a-Si3N4 with 4.3 NH2/nm² and 4.3 NH/nm², reaction [C5H7O2]* + RuCp2 → C5H5* + [C5H7O2]Ru(C5H5) (RuCp2 = bis(cyclopentadienyl)ruthenium) at a full inhibitor layer of acetylacetone (enol) (bound by Hacac + NH2* → C5H7O2* + NH3; 3.4 per nm²), less one molecule per cell,, 1.16 nm² cell, gas at 10 Pa by transition-state theory on ωB97M-V//r2SCAN+rVV10 (remark: not checked against measurements; from a constrained structure, not a true saddle; its edge-sharing tetrahedra may be unusually reactive; one patch of a glass that a learned potential made; the slab has a lower form; with estimated vibrations) => log10 of the surface reaction rate constant relative to the adsorbed state, k in s⁻¹, T = 250 °C -44.3
bare Ru(0001) slab, reaction Ru(tmm)(CO)3 → Ru(tmm)(CO)2* + CO* (Ru(tmm)(CO)3 = tricarbonyl(trimethylenemethane)ruthenium) at a full inhibitor layer of 3-hexyne (bound by hexyne → C6H9* + ½ H2; 3.2 per nm²), 1.57 nm² cell, gas at 10 Pa by transition-state theory on optB88-vdW//r2SCAN+rVV10 (remark: not checked against measurements; with estimated vibrations) => log10 of the surface reaction rate constant relative to the adsorbed state, k in s⁻¹, T = 250 °C -5.2
bare W(110) slab, reaction Hf(NMe2)4 → Hf(NMe2)3* + NMe2* (Hf(NMe2)4 = tetrakis(dimethylamido)hafnium) at a full inhibitor layer of diethyl sulfide (bound by Et2S → C2H5S* + C2H5*; 2.7 per nm²), 1.48 nm² cell, gas at 10 Pa by transition-state theory on rev-vdW-DF2//r2SCAN+rVV10 (remark: not checked against measurements; the inhibitors move aside, over an unknown barrier; with estimated vibrations) => log10 of the surface reaction rate constant relative to the adsorbed state, k in s⁻¹, T = 250 °C -15.9
native oxide of molybdenum, modeled as amorphous MoO3 with 4.1 OH per nm², reaction EtOH → OEt* + H* (by O-H scission; EtOH = ethanol), 1.46 nm² cell, gas at 10 Pa by transition-state theory on optB88-vdW//r2SCAN+rVV10 (remark: r2SCAN+rVV10 missed its lab check on sticking probabilities; a lower path may exist; one patch of a glass that a learned potential made; with estimated vibrations) => log10 of the surface reaction rate constant relative to the adsorbed state, k in s⁻¹, T = 250 °C 1.5
amorphous Ta2O5 surface with an OH density of 4.7 nm⁻², reaction Ru(tmm)(CO)3 → Ru(tmm)(CO)2* + CO (Ru(tmm)(CO)3 = tricarbonyl(trimethylenemethane)ruthenium) at a full inhibitor layer of aniline (bound by aniline + OH* → C6H6N* + H2O; 3.9 per nm²), less one molecule per cell,, 1.27 nm² cell, gas at 10 Pa by transition-state theory on ωB97M-V//r2SCAN+rVV10 (remark: not checked against measurements; one patch of a glass that a learned potential made; the slab has a lower form; with estimated vibrations) => log10 of the surface reaction rate constant relative to the adsorbed state, k in s⁻¹, T = 250 °C -5.7
amorphous Si2N2O with surface coverages of 1.7 nm⁻² for NH2, 3.4 nm⁻² for OH and 3.4 nm⁻² for NH, reaction N-H* + AsH3 → N-AsH2* + H2, 1.18 nm² cell, gas at 10 Pa by transition-state theory on optB88-vdW//r2SCAN+rVV10 (remark: r2SCAN+rVV10 missed its lab check on sticking probabilities; its edge-sharing tetrahedra may be unusually reactive; one patch of a glass that a learned potential made; the slab has a lower form; with estimated vibrations) => log10 of the surface reaction rate constant relative to the adsorbed state, k in s⁻¹, T = 250 °C -8.6
bare TiN(100) surface, reaction [CH3O]* + RuCp2 → C5H5* + [CH3O]Ru(C5H5)* (RuCp2 = bis(cyclopentadienyl)ruthenium) at a full inhibitor layer of trimethoxy(propyl)silane (bound by Si(nPr)(OMe)3 → SiC5H13O2* + CH3O*; 1.7 per nm²), less one molecule per cell,, 1.78 nm² cell, gas at 10 Pa by transition-state theory on optB88-vdW//r2SCAN+rVV10 (remark: not checked against measurements; from a constrained structure, not a true saddle; the constraint may raise the top; with estimated vibrations) => log10 of the surface reaction rate constant relative to the adsorbed state, k in s⁻¹, T = 250 °C -21.6
bare Co(0001) slab, reaction MoO2Cl2 → MoO2Cl* + Cl* at a full inhibitor layer of (dimethylamino)trimethylsilane (bound by SiMe3(NMe2) → SiC5H14N* + ½ H2; 2.0 per nm²), 1.47 nm² cell, gas at 10 Pa by transition-state theory on rev-vdW-DF2//r2SCAN+rVV10 (remark: not checked against measurements; from a constrained structure, not a true saddle; with estimated vibrations) => log10 of the surface reaction rate constant relative to the adsorbed state, k in s⁻¹, T = 400 °C 12.7
amorphous WO3 with an OH density of 4.1 nm⁻², as a model of native W oxide, reaction SiMe2(NMe2)2 → SiMe2(NMe2)* + NMe2* (SiMe2(NMe2)2 = bis(dimethylamino)dimethylsilane), 1.46 nm² cell, gas at 10 Pa by transition-state theory on optB88-vdW//r2SCAN+rVV10 (remark: r2SCAN+rVV10 missed its lab check on sticking probabilities; one patch of a glass that a learned potential made; with estimated vibrations) => log10 of the surface reaction rate constant relative to the adsorbed state, k in s⁻¹, T = 250 °C 6.8
amorphous Al2O3 surface with an OH density of 7.2 nm⁻², reaction O-H* + MoO2Cl2 → O-MoO2Cl* + HCl at a full inhibitor layer of 1,2-ethanedithiol (bound by ethanedithiol + OH* → C2H5S2* + H2O; 2.7 per nm²), less one molecule per cell,, 1.11 nm² cell, gas at 10 Pa by transition-state theory on rev-vdW-DF2//r2SCAN+rVV10 (remark: not checked against measurements; one patch of a glass that a learned potential made; the slab has a lower form; with estimated vibrations) => log10 of the surface reaction rate constant relative to the adsorbed state, k in s⁻¹, T = 400 °C 5.5
bare Mo(110), reaction [O]* + MoCp2H2 → H* + [O]MoH(C5H5)2 (MoCp2H2 = bis(cyclopentadienyl)dihydridomolybdenum) at a full inhibitor layer of acetic acid (bound by AcOH → C2H3O* + O* + ½ H2; 3.9 per nm²), less one molecule per cell,, 1.54 nm² cell, gas at 10 Pa by transition-state theory on rev-vdW-DF2//r2SCAN+rVV10 (remark: not checked against measurements; a spectator ligand has slipped on or left its metal; from a constrained structure, not a true saddle; with estimated vibrations) => log10 of the surface reaction rate constant relative to the adsorbed state, k in s⁻¹, T = 250 °C 9.7
amorphous HfO2 surface with an OH density of 6.7 nm⁻², reaction O-H* + HfCpCl3 → O-Hf(C5H5)Cl2* + HCl (HfCpCl3 = trichloro(cyclopentadienyl)hafnium) at a full inhibitor layer of bis(dimethylamino)dimethylsilane (bound by SiMe2(NMe2)2 + H* → SiC4H12N* + C2H7N; 1.7 per nm²), less one molecule per cell,, 1.19 nm² cell, gas at 10 Pa by transition-state theory on rev-vdW-DF2//r2SCAN+rVV10 (remark: not checked against measurements; from a constrained structure, not a true saddle; one patch of a glass that a learned potential made; with estimated vibrations) => log10 of the surface reaction rate constant relative to the adsorbed state, k in s⁻¹, T = 250 °C 9.3
amorphous TiO2 surface with an OH density of 4.1 nm⁻², reaction Hf(OiPr)4 → Hf(OiPr)3* + OiPr* (Hf(OiPr)4 = tetraisopropoxohafnium), 1.46 nm² cell, gas at 10 Pa by transition-state theory on optB88-vdW//r2SCAN+rVV10 (remark: r2SCAN+rVV10 missed its lab check on sticking probabilities; a lower path may exist; one patch of a glass that a learned potential made) => log10 of the surface reaction rate constant relative to the adsorbed state, k in s⁻¹, T = 250 °C 7.2
amorphous SiO2 surface with an OH density of 4.1 nm⁻², reaction O-[C5H15N2Si]* + MoCl5 → O-MoCl4* + [C5H15N2Si]Cl at a full inhibitor layer of tris(dimethylamino)(methyl)silane (bound by SiMe(NMe2)3 + H* → SiC5H15N2* + C2H7N; 1.4 per nm²), 1.45 nm² cell, gas at 10 Pa by transition-state theory on rev-vdW-DF2//r2SCAN+rVV10 (remark: not checked against measurements; one patch of a glass that a learned potential made; the adsorbed precursor is ionized, so this holds only at about one per cell; the slab has a lower form; with estimated vibrations) => log10 of the surface reaction rate constant relative to the adsorbed state, k in s⁻¹, T = 400 °C -2.7
bare cubic TaN(100), distorted, reaction BuPO3H2 → O2P(OH)Bu* + H* (by O-H scission, on the surface's metal atoms; BuPO3H2 = butylphosphonic acid), 1.54 nm² cell, gas at 10 Pa by transition-state theory on rev-vdW-DF2//r2SCAN+rVV10 (remark: this method missed its lab check on sticking probabilities; a structure isn't fully relaxed; its electronic state is in doubt; the adsorbed molecule has all but reacted; the ideal slab's distortion is peculiar to this cell; with estimated vibrations) => log10 of the surface reaction rate constant relative to the adsorbed state, k in s⁻¹, T = 250 °C 6.3
amorphous InGaZnO4 surface with an OH density of 6.9 nm⁻², reaction O-H* + HfCl4 → O-HfCl3* + HCl at a full inhibitor layer of (dimethylamino)trimethylsilane (bound by SiMe3(NMe2) + H* → SiC3H9* + C2H7N; 3.4 per nm²), less one molecule per cell,, 1.16 nm² cell, gas at 10 Pa by transition-state theory on ωB97M-V//r2SCAN+rVV10 (remark: not checked against measurements; from a constrained structure, not a true saddle; one patch of a glass that a learned potential made; the rate leaves out the wait in a deeper state, so may be far too fast; the slab has a lower form; the top may be a constrained point on the way into the layer; with estimated vibrations) => log10 of the surface reaction rate constant relative to the adsorbed state, k in s⁻¹, T = 250 °C 9.7